Formula; Symmetry; Case; Functional; Remark; Surface energy per unit area [J/m^2]
(110) monoclinic GaAs3O9 surface; P21/c; -; r²SCAN; -; 0.7
(001) orthorhombic TiTa3Si2 surface; Cmmm; -; PBEsol; -; 2.8
Tl6SiCS7; R3; (01-12) surface; r2SCAN+rVV10; -; 0.2
(100) monoclinic Mg16TcSb7N24 surface; Pm; -; r²SCAN; may be polar; 1.5